Calculated properties

PBEsol on rescaled r²SCAN geometries run on added hydrogen atom in amorphous Pd78Cu6Si16, in one cell, at the highest saddle of the easiest endless path, with nearby atoms Cu 1.67, Pd 1.70, Pd 1.76 Å away, without zero-point energy (remark: the same calculation in r2SCAN missed its lab check on diffusion barriers; for H in metallic glasses such barriers are mostly above the measured ones; a learned potential made the glass) finished: activation energy of permeation (per atom, from H2 gas) = -0.04 eV, activation energy of diffusion = 0.37 eV